DFT results

| compound | space group | case | method | max. atomic spin moment m$_s$ [μ_B] |
|---|---|---|---|---|
| SrMnOS | R3m | at 4 GPa | DFT-PBE | 4.355 |
| rhombohedral strontium vanadium manganese oxide (Sr$_3$VMn$_2$O$_9$) | R-3m | - | DFT-r2SCAN | 3.240 |